First-principles data

lanthanum cobalt arsenide (LaCoAs2) (space group P4/nmm), point defect As_Co[0], supercell of 32 atoms by DFT-PBEsol → mean density of states in a window of roughly ±0.4 eV centred on EF 0.628 states/eV per atom, spin polarisation in the vicinity of the Fermi level 4.24 %, net magnetic moment of the simulation cell (spin only) 1.94 Bohr magnetons, maximum spin magnetic moment on a single atom 0.478 Bohr magnetons
α-PbO2-type GeO2 (space group Pbcn), point defect B_Ge, sublattice concentration 1/8 by vdW-DF2 → energy of substitution 1.08 eV
Mg3Zr2 (space group R-3m), Cd substituting for Mg (next to 9 Mg and 3 Zr), 3.7% Cd by DFT-PBEsol → mean density of states in a window of roughly ±0.4 eV centred on EF 0.806 states/eV per atom
AlAsSe3 (space group C2/m), point defect I_Se (next to 2 Al and 1 As), sublattice concentration 1/18 by HSE06+D3(BJ) (remark: doubtful: it includes the strain energy of another functional's geometry) → energy of substitution 0.90 eV
TiHf2S4Se2, point defect v_S[0] (next to 3 Hf) in a sheet, supercell size: 27 atoms, reference: pure elements by TPSS (remark: doubtful: it includes the strain energy of another functional's geometry) → formation energy E_f 2.88 eV
AlCu2TeSe2 (space group Cmc21) by MVS → mean density of states in a window of roughly ±0.4 eV centred on EF 0.561 states/eV per atom
Y2NiZn intermetallic (space group Fm-3m), point defect Pt_Ni, sublattice concentration 1/8 by DFT-r2SCAN → mean density of states in a window of roughly ±0.4 eV centred on EF 0.635 states/eV per atom
hafnium cobalt antimonide (Hf5Co2Sb) (space group Fmmm), point defect Mo_Hf (3-fold site), sublattice concentration 1/20 by DFT-PBEsol (remark: doubtful: it relaxed to a cell whose proportions differ from the given one's by over 8%) → energy of substitution 1.13 eV
Ti2W (space group I4/mmm), neutral B interstitial, 27-atom cell, Ti-rich by DFT-r2SCAN → formation energy E_f -0.13 eV
rhodium indium lead sulfide (Rh3InPbS2) (space group R-3m), point defect v_S[0], supercell of 28 atoms by DFT-r2SCAN → mean radial displacement of the defect's first coordination shell (positive outward) -0.015 angstrom, largest displacement of a host atom 0.250 angstrom
Mg4Zr4Pd7Pt intermetallic (space group Cm) by SevenNet-l3i5 (machine-learned potential) → bulk elastic modulus 113 GPa
hafnium niobium titanium carbide (Hf2Nb3TiC6) (space group C2/m), (100) slab, 14.3 Å thick film by DFT-HSE06 → work function 3.47 eV
Ge4C (space group P-1), In substituting for Ge (site 4 of 4), 1 in 24 by PET-OMat-S (machine-learned potential) → energy of substitution 1.04 eV
TaHf4Se5Te5 (space group P3m1), point defect v_Te[0] (site 3 of 5), supercell of 45 atoms by DFT-r2SCAN (remark: doubtful: the cells may differ in a second way, such as a distortion that only some of them made, so their differences needn't come from the stated change) → mean density of states in a window of roughly ±0.4 eV centred on EF 0.315 states/eV per atom
ordered In0.25Al0.75Sb0.75As0.25 (space group P1) by DFT-r2SCAN (remark: doubtful) → me* 0.19 m_e
Nb2CN (space group P-6m2) by MS1 → mean density of states in a window of roughly ±0.4 eV centred on EF 0.482 states/eV per atom
lanthanum iridium germanide (LaIrGe2) (space group Cmcm), (001) slab, 8.7 Å thick film by rev-vdW-DF2 → work function 4.10 eV
NiCu4 intermetallic, (110) thin film, t_film ≈ 8 Å, surface ∥ parent {210}_cubic by DFT-HSE06 → calculated electronic band gap 0.00 eV
Ir6Pt4NiPd (space group P-1) by SevenNet-l3i5 (machine-learned potential) → vt (polycrystal) 2.103 km s⁻¹, θD from the mean sound velocity 287.8 K
Ca3AgIn2 intermetallic (space group P4/mmm) by DFT-r2SCAN → cell volume per atom 27.2 Å3/atom
Ca3InGa intermetallic, (001) thin film, t_film ≈ 8 Å, surface ∥ parent {110}_tet, Ba replacing the outermost Ca by DFT (LDA) → mean density of states in a window of roughly ±0.2 eV centred on EF 0.812 states/eV per atom
barium calcium iron nitride (BaCaFeN2) (space group C2/m), (010) slab, 9.9 Å thick film by PBEsol+DMFT (remark: not the ground state) → calculated electronic band gap 0.00 eV
CsCl-type AlRu by HSEsol → mean density of states in a window of roughly ±0.4 eV centred on EF 0.576 states/eV per atom
AuCu2NiSn2 intermetallic (space group C2/m), (100) slab, 13.0 Å thick film by DFT-r2SCAN → work function 4.57 eV
hafnium niobium platinum sulfide (HfNbPtS6) (space group P3m1), point defect Pt_i[0], supercell of 36 atoms by r²SCAN+D3(BJ) → mean density of states in a window of roughly ±0.4 eV centred on EF 0.255 states/eV per atom
durangite (AlNaAsO4F) by DFT-r2SCAN → calculated direct band gap 4.655 eV
PbAgAsS3 (space group P21/c), point defect I_S (3-fold site), sublattice concentration 1/12 by SG4 → energy of substitution 0.38 eV
Sr2Ir3Rh (space group R-3m), neutral Ir vacancy, 24-atom cell, from the pure elements by DFT-PBEsol → formation energy E_f 1.32 eV
GaAl3NPAs2 (space group Cm) by DFT-PBEsol → ΔHf -0.51 eV atom⁻¹
Zr2TiSe6, neutral Se-on-Ti antisite in a sheet, 36-atom cell, from the pure elements by DFT-PBEsol → formation energy E_f 4.10 eV
TaRh2Al intermetallic (space group I4/mmm) by r²SCAN+rVV10 (remark: doubtful: it includes the strain energy of another functional's geometry) → ΔHf -0.81 eV atom⁻¹
SrZn2InGa intermetallic (space group I4mm), (100) slab, 6.6 Å thick film by DFT-r2SCAN → surface energy per unit area 0.91 J m⁻²